Computed values

* CuZn4Al (P3m1): r2SCAN volume per atom 13.9 Å3/atom
* LiAuS (Cmcm): r2SCAN static dielectric constant ε0 9.0
* LiBiS2 (Pnma): G0W0@r²SCAN (with r²SCAN's spin-orbit coupling added) calculated direct bandgap Eg,dir (G0W0 with SOC) 2.37 eV, calculated difference between the direct and fundamental band gaps (G0W0+SOC) 0.15 eV
* Ca2MgTl3 (P-3m1), wavelength: 555, thickness: 10: PBEsol minimum plasma energy over polarizations 6.50 eV, intermediate principal plasma energy normalized to the largest 0.95, spectral reflectance at 555 nm 64 %, LSPR quality factor −ε′/ε″ (λ = 555 nm) 0.94, CIE L* 84, a* (CIE 1976 L*a*b*) 5